Calculated properties

crystal, case, method, remark, quadrupole coupling C_Q of ¹¹⁵In [MHz]
amorphous InGaZnO₄ generated with a cooling rate of 270 K/ps, "In atom (bonded to 6 O at 2.11 to 2.45 Å), defect-free quenched configuration #8", LAK on r²SCAN geometries, "such values missed their lab check, which had only other elements; a learned potential made the glass", -217